DFT results

r2SCAN+rVV10 with HSE06 band edges predicts that cubic TmMg (100) deposited on tetragonal ZnSiAs2 (100) (remark: this method failed a lab check: a barrier's change between two metals on one substrate; 4f levels left out) has an n-type SBH of 1.00 eV and a p-type SBH of 0.69 eV.